First-principles data

rev-vdW-DF2 predicts that acac ligand detachment from Rh(acac)3* to give Rh(acac)2* + acac* on Rh(111) with O preadsorbed at 5.1 × 10¹⁴ atoms/cm² (1.57 nm² cell, acac: acetylacetonate) (remark: DFT didn't follow the whole path) has a Rh–O distance in the transition state, breaking bond of 2.39 Å, an abs(ν_imag) at the TS, rigid slab of 160 1/cm, a net charge on the adsorbate at the saddle point (Bader partitioning) of -0.49 e and a zero-point energy contribution to the forward activation barrier of -0.05 eV.